Crystal; Space group; System; Theory; Remark; Result
H2NiO2; P-3m1; sheet, 2 layers; HSE06; -; electron affinity 1.1 eV
alpha-ytterbium dihydride(110) surface; -; 8.9 Å thick film; HSE06; 4f levels left out; ionization potential 5.5 eV